First-principles data

r2SCAN run on Cu7LaO12 (space group No. 204) finished: electron effective mass m* = 1.60 m_e
r2SCAN run on HgCu2GeSe2S2 (space group No. 42) finished: electron effective mass m* = 0.10 m_e
r²SCAN+rVV10 run on C12H6Br4 (space group No. 15) finished: electron effective mass m* = 1.80 m_e
r²SCAN+rVV10 run on PoCl (space group C2/m) finished: electron effective mass m* = 0.25 m_e
r2SCAN run on AgRbF4 (space group No. 140) finished: electron effective mass m* = 8.50 m_e
r2SCAN run on GaAgGe2O6 (space group No. 15) finished: electron effective mass m* = 0.36 m_e
r2SCAN run on CaZrAs2O8 (space group No. 119) finished: electron effective mass m* = 0.60 m_e
r²SCAN+rVV10 run on NH4CaBr3 (space group No. 4) finished: electron effective mass m* = 0.40 m_e
r2SCAN run on NiSi64 (space group No. 215) finished: electron effective mass m* = 0.38 m_e
r²SCAN+rVV10 run on In5CuTe8 (space group No. 111) finished: electron effective mass m* = 0.14 m_e
r²SCAN+rVV10 run on PdBiCl6 (space group No. 12) finished: electron effective mass m* = 0.93 m_e
r2SCAN run on MgNbO3F (space group C2/m) finished: electron effective mass m* = 2.70 m_e
r2SCAN run on RbGeON (space group No. 29) finished: electron effective mass m* = 0.34 m_e
r²SCAN+rVV10 run on Ca3GeBr2 (space group Immm) finished: electron effective mass m* = 0.38 m_e
r²SCAN+rVV10 run on SnAg2BaTeS3 (space group No. 1) finished: electron effective mass m* = 0.30 m_e
r²SCAN+rVV10 run on C9H11NO3S (space group No. 2) finished: electron effective mass m* = 9.70 m_e
r²SCAN+rVV10 run on YLi3Br6 (space group No. 5) finished: electron effective mass m* = 1.50 m_e
r²SCAN+U run on Cr2Ca3O7 (space group No. 36) finished: electron effective mass m* = 18.00 m_e
r²SCAN+rVV10 run on SnSbSe (space group No. 166) finished: electron effective mass m* = 0.30 m_e
r²SCAN+rVV10 run on Rb2RuBr4Cl2 (space group C2/m) finished: electron effective mass m* = 15.00 m_e
r²SCAN+rVV10 run on CuC2N3 (space group Cmcm) finished: electron effective mass m* = 0.38 m_e
r²SCAN+rVV10 run on Nb3TeI7 (space group No. 156) finished: electron effective mass m* = 1.20 m_e
r2SCAN run on LiPdF5 (space group C2/c) finished: electron effective mass m* = 1.80 m_e
r²SCAN+rVV10 run on K6H2ICl3 (space group No. 12) finished: electron effective mass m* = 0.87 m_e